First-principles data

r2SCAN+rVV10 run on TiTeF8 (Pnma) finished: magnetization M = 0.00 μB per atom